Computed values

Within MACE-MPA-0 (machine-learned potential), Ta2NbAl9 in Fmmm (remark: without LO-TO splitting) is found to have a highest zone-center phonon frequency of 379 cm-1.
Within MACE-MPA-0 (machine-learned potential), Sc<sub>2</sub>NiZn in P4/mmm (remark: without LO-TO splitting) is found to have a highest zone-center phonon frequency of 195 cm-1.
Within DFT-PBEsol, CdGa<sub>2</sub>O<sub>4</sub> in P-42m (under biaxial strain of +2.4% in the (001) plane) (remark: without LO-TO splitting) is found to have a highest zone-center phonon frequency of 651 cm-1.
Y<sub>2</sub>PtAg in Amm2 was studied in HSEsol (remark: without LO-TO splitting), where its highest zone-center phonon frequency equals 187 cm-1.
Within HSE12s, ZrCuGaAl in Pmmm (remark: without LO-TO splitting) is found to have a highest zone-center phonon frequency of 330 cm-1.
Within vdW-DF3-opt1, SiAsS in P-1 (+2.4% axial strain in the [100] direction) (remark: without LO-TO splitting) is found to have a highest zone-center phonon frequency of 520 cm-1.
ordered CuSn<sub>0.5</sub>Si<sub>0.5</sub>S<sub>2</sub> in I-42m was studied in SevenNet-l3i5 (machine-learned potential) (remark: without LO-TO splitting), where its highest zone-center phonon frequency equals 463 cm-1.
ordered Hf<sub>0.5</sub>Zr<sub>0.5</sub>TaSi in Fmm2 was studied in DFT-PBEsol (remark: without LO-TO splitting), where its highest zone-center phonon frequency equals 401 cm-1.